Simulation summary

Within r²SCAN, an O atom (bonded to 2 In and 2 Zn; to 2 In and 1 Zn without the defect; 3.40 Å from the defect) at interstitial H (charge +1; as a hydroxyl; nearest metals In at 2.8 Å, Zn at 2.9 Å, In at 3.0 Å, Zn at 3.0 Å and In at 3.1 Å) in low-density amorphous InGaZnO<sub>4</sub> (5.24 g/cm³) (remark: such values missed their lab check; a learned potential made the glass; includes a lasting rearrangement of the glass) is found to have a nuclear quadrupole coupling constant C_Q of ¹⁷O of 1.45 MHz and an asymmetry parameter of the nuclear quadrupole interaction of 0.49.